With r²SCAN, we obtain for substitutional Si on Ti sites at the (131) twin boundary of C54-TiSi$_2$ (substituting on the most compressed Ti site, one antisite atom per 0.73 nm², with a the shortest axis and c the longest) (remark: not checked against measurements) a solute binding energy relative to a substitutional site in bulk TiSi$_2$, negative if bound of -0.13 eV.